Computed values

[ωB97X-D3(BJ)] gas-phase oxidative addition RhCp + PH3 → RhH(PH2)Cp: r(P···H) in the product (cleaved bond) = 2.32 Å, MBO(P···H) for the cleaved bond in the product = 0.11, length of the newly formed Rh–P bond in the product = 2.11 Å, Mayer bond order (MBO) of the newly formed Rh–P bond in the product = 1.40, length of the newly formed Rh–H bond in the product = 1.56 Å, Mayer bond order (MBO) of the newly formed Rh–H bond in the product = 0.81